| compound | case | theory | remark | reaction energy (from the free gas and the empty glass, negative if favourable) [eV] |
|---|---|---|---|---|
| P-doped silica glass (PSG, atomic P/Si = 1/8, Si32P4O74 supercell) | reaction P-O + HBr → P-Br + H-O of one molecule with one P-O bond, for one 1.56 Å bond taken as typical, with O (linking 1 P and 1 Si at 127°) displaced from the attacked P (4-fold coordinated by O) | r2SCAN+rVV10 | this method missed its lab check on reaction energies; the glass is a bond-switching model | 0.66 |